{"compound": "amorphous InGaZnO₄", "system": "Ga atom (bonded to 4 O and 1 H; to 4 O without the defect; 2.10 Å from the defect) at an O vacancy holding one H (charge -1; as H on metal; the missing O was bonded to 2 In and 1 Ga; nearest metals Ga at 2.1 Å, Ga at 2.3 Å, In at 2.6 Å, In at 2.8 Å and In at 3.5 Å)", "method": "r2SCAN meta-GGA", "remark": "such values missed their lab check; a learned potential made the glass; it may ionize in a larger cell; metals trap two of the electrons, and in HSE06 such forms are almost never as stable as charge +1", "⁷¹Ga NMR quadrupolar coupling parameter C_Q [MHz]": 34.8, "asymmetry parameter of the nuclear quadrupole interaction": 0.29}
{"compound": "amorphous In-Zn oxide (In:Zn = 5:1)", "system": "O atom (bonded to 4 In; 3.37 Å from the defect) at interstitial H (charge +1; as a hydroxyl; nearest metals In at 2.5 Å, In at 2.6 Å, In at 2.7 Å, In at 2.9 Å and In at 3.0 Å)", "method": "r2SCAN meta-GGA", "remark": "not checked against measurements; a learned potential made the glass; without the cell's charged background, about 0.2 eV higher per unit of positive charge; with the core hole its sign may differ", "O 1s binding energy shift in the initial-state approximation, relative to the O mean in the pristine film [eV]": 0.40, "initial-state contribution to the O 1s binding energy shift, referenced to the same atom with no defect present [eV]": 0.00}
{"compound": "bare W(110) slab", "system": "reaction [CH3O3S]* + HfCl4 → Cl* + [CH3O3S]HfCl3* at a full inhibitor layer of methanesulfonic acid (bound by MeSO3H → CH3SO3* + ½ H2; 6.1 per nm²), 1.48 nm² surface unit cell, gas-phase pressure of 10 Pa", "method": "transition-state theory on rev-vdW-DF2//r²SCAN+rVV10", "remark": "not checked against measurements; with estimated vibrations", "log10 of the rate constant from the adsorbed state in s⁻¹ at 250 °C": -13.4}
{"compound": "unsupported (011) nanosheet comprising 8 cationic layers of orthorhombic Pca21-Hf₀.₅Zr₀.₅O₂", "system": "spontaneous polarization along c, Hf/Zr/Hf/Zr plane sequence, top and bottom surfaces each with 1 HF added per 37 Å²", "method": "r²SCAN+rVV10", "remark": "not checked against measurements; includes the effect of the field from its faces' net charge; it may have no barrier to the lower form; only metastable", "surface excess stress per side of the slab, parallel to the 5.25 Å cell axis (negative if compressive) [N/m]": -1.22, "half the slab's total excess 2D stress perpendicular to the 5.25 Å lattice vector (tensile positive) [N/m]": 0.46, "abs. excess shear stress (per face, along the 5.25 Å cell axis) [N/m]": 0.32}
{"compound": "gas-phase reaction Sn(CH2SiMe3)Cl3 → SnCl3 + CH2SiMe3", "method": "ωB97M-V//PBE0-D3(BJ)", "bond dissociation enthalpy, ΔH_298 [kJ/mol]": 295.3, "ΔrG (298 K, 1 bar) [kJ/mol]": 236, "ΔrG (500 K, 1 bar) [kJ/mol]": 193, "ΔrG (700 K, 1 bar) [kJ/mol]": 151}
{"compound": "cation-deficient wurtzite Zn₀.₆₇Mg₀.₃₃O with 2.08% of cation sites vacant to compensate Ti on 2.08% of cation sites", "system": "fully relaxed, single Zn₃₀Mg₁₆TiO₄₈ SQS, single domain", "method": "GGA-PBEsol", "remark": "not checked against measurements", "C11 [GPa]": 186, "C12 [GPa]": 109, "C13 [GPa]": 94, "C33 [GPa]": 162, "C44 [GPa]": 39}
{"compound": "the gas-phase dissociative ionization e⁻ + WOCl4(SMe2) → WOCl4⁺ + Me2S + 2 e⁻", "method": "r²SCAN-D4//ωB97X-D3(BJ)", "remark": "not checked against measurements", "thermodynamic threshold (T = 0 K) [eV]": 10.89}
{"compound": "an adlayer of hfac on Cu(111)", "system": "1.41 nm² cell, hfac: hexafluoroacetylacetonate", "method": "r²SCAN+rVV10//rev-vdW-DF2", "remark": "not checked against measurements", "coverage-dependent average formation energy per adsorbate, θ = 0.7 nm⁻², relative to H₂O, CH₄, HF and H₂ in the gas phase [eV]": 9.69, "coverage-dependent average formation energy per adsorbate, θ = 2.1 nm⁻², relative to H₂O, CH₄, HF and H₂ in the gas phase [eV]": 9.51, "coverage-dependent average formation energy per adsorbate, θ = 2.8 nm⁻², relative to H₂O, CH₄, HF and H₂ in the gas phase [eV]": 9.56, "coverage-dependent average formation energy per adsorbate, θ = 3.5 nm⁻², relative to H₂O, CH₄, HF and H₂ in the gas phase [eV]": 9.93}
{"compound": "zero-bias junction of FE Hf₀.₅Zr₀.₅O₂(001) (Pca2_1) with O-terminated IrO₂(100) on both sides", "system": "8 cation planes thick, ordered alloy, rutile IrO2 strained to fit the film, abrupt single-domain model, polarization counted from cubic fluorite, polarized from bottom to top, with one O moved from the film's outermost layer into the electrode at the bottom interface, one per 79 Å², neutral cell", "method": "r²SCAN+rVV10", "remark": "not checked against measurements; the defect is spread over several sites; the film became distorted at an interface", "shortest vacancy–Zr distance after geometry optimization [angstrom]": 2.56, "shortest vacancy–O distance after geometry optimization [angstrom]": 1.72, "shortest vacancy–Hf distance after geometry optimization [angstrom]": 2.09, "distance from the moved O to the nearest O (after relaxation) [Å]": 1.42, "distance from the moved O to the nearest Ir (after relaxation) [Å]": 1.87}
{"compound": "Co grown pseudomorphically on the clean MgO(100) surface", "method": "GGA-PBEsol", "remark": "the same calculation in r2SCAN+rVV10 missed its lab check on wetting", "energy change per atom on transferring metal from its unstrained bulk to monolayer 1 (negative when it wets) [eV]": 2.72, "differential formation energy per atom of monolayer 2 (reference: unstrained bulk metal) [eV]": -0.59, "differential formation energy per atom of monolayer 3 (reference: unstrained bulk metal) [eV]": 0.42, "surface energy change Δγ at 1 ML, with the film metal referenced to its bulk [J/m²]": 4.96, "adsorption energy per atom of the first monolayer, free-atom reference (positive = exothermic) [eV]": 3.10}
{"compound": "amorphous indium gallium oxide with an atomic In:Ga ratio of 3:1", "system": "O atom (neighbours In at 2.00 Å (which has 5 O), In at 2.03 Å (5 O), In at 2.24 Å (6 O), In at 2.62 Å (6 O); 2.72 Å from the defect) at an O vacancy holding one H (charge +1; as H on metal; the missing O was bonded to 3 In; nearest metals In at 2.0 Å, In at 2.1 Å, In at 2.2 Å, In at 3.7 Å and In at 3.7 Å)", "method": "r²SCAN ΔSCF", "remark": "not checked against measurements; a learned potential made the glass; without the cell's charged background, about 0.2 eV higher per unit of positive charge", "ΔEB(O 1s) with respect to the pristine-film O average [eV]": -0.31}
{"compound": "an isolated pair of neutral Ar and Pt atoms", "system": "lowest electronic state found, relative to the separate atoms", "method": "scalar-relativistic PBE0", "remark": "not checked against measurements", "energy relative to the separated atoms at R = 0.7 Å [eV]": 635.5, "energy relative to the separated atoms at R = 0.8 Å [eV]": 378.8, "energy relative to the separated atoms at R = 0.9 Å [eV]": 229.0}